Calculated properties

[TASK] V_O + S near the interface of a-Al2O3 on a-SiO2, 0.6 Å into the amorphous Al2O3 from interface 1 (remark: one site in one model; shallow levels aren't counted; includes a wider rearrangement of the stack; its depth differs with its charge): stable charge state at the VBM of amorphous Al2O3 = 2 e, most stable charge state when E_F lies at the CBM of a-Al2O3 = 0.00 e